First-principles data

- TiN (space group No. 225), [112̄]-oriented open step on the nitrogen-terminated (111) face, unreconstructed, one layer high, from the vicinal (153) surface with terraces 4.5 Å wide, second lowest-energy edge termination in PBEsol at midway chemical potentials, whose least coordinated atom is N with 2 neighbours, stoichiometric: RPBE on rescaled PBEsol geometries (remark: such dipoles came out smaller than the few measured ones) step-induced dipole moment μ per edge repeat (μ > 0 lowers the work function) 0.797 D
- RuAl (space group Pm-3m), step along [1-10] on the (110) surface, unreconstructed, one layer high, from the vicinal (3 3 -1) surface with terraces 8.9 Å wide, lowest-energy edge termination in PBEsol at midway chemical potentials, whose least coordinated atom is Al with 7 neighbours, with 0.5 more Al atoms per period than the crystal and its terraces would have: RPBE on rescaled PBEsol geometries (remark: such dipoles came out smaller than the few measured ones) step-induced dipole moment μ per edge repeat (μ > 0 lowers the work function) 0.075 D
- NiSi₂, {100}-microfaceted close-packed step (A step) on the (111) surface, fluorite structure, unreconstructed, terrace ending in a whole Si-Ni-Si layer, one layer high, from the vicinal (335) surface with terraces 12.1 Å wide, second lowest-energy edge termination in PBEsol at midway chemical potentials, whose least coordinated atom is Si with 5 neighbours, with 1 more Si atom per period than the crystal and its terraces would have: r2SCAN+rVV10 on rescaled PBEsol geometries (remark: rough, as it depends on the slab's thickness; such dipoles came out smaller than the few measured ones) step-induced dipole moment μ per edge repeat (μ > 0 lowers the work function) -0.108 D
- CoSi2, open step along [11-2] on the (111) surface, fluorite structure, unreconstructed, terrace ending in a whole Si-Co-Si layer, one layer high, from the vicinal (153) surface with terraces 5.6 Å wide, lowest-energy edge termination in PBEsol at midway chemical potentials, whose least coordinated atom is Si with 5 neighbours, with 1 more Si atom per period than the crystal and its terraces would have: RPBE on rescaled PBEsol geometries (remark: such dipoles came out smaller than the few measured ones) step-induced dipole moment μ per edge repeat (μ > 0 lowers the work function) 0.260 D
- NiAl (space group No. 221), surface step with line direction [11̄0] on the (110) plane, unreconstructed, one layer high, from the vicinal (5 5 -1) surface with terraces 14.3 Å wide, second lowest-energy edge termination in PBEsol at midway chemical potentials, whose least coordinated atom is Ni with 7 neighbours, with 0.5 fewer Al atoms per period than the crystal and its terraces would have: LDA on rescaled PBEsol geometries (remark: such dipoles came out smaller than the few measured ones) step-induced dipole moment μ per edge repeat (μ > 0 lowers the work function) 0.105 D
- Ir (space group No. 225), loosely packed step along the [112̄] direction on the (111) facet, unreconstructed, one layer high, from the vicinal (465) surface with terraces 13.6 Å wide: r2SCAN+rVV10 on rescaled PBEsol geometries (remark: such dipoles came out smaller than the few measured ones) step-induced dipole moment μ per edge repeat (μ > 0 lowers the work function) 0.382 D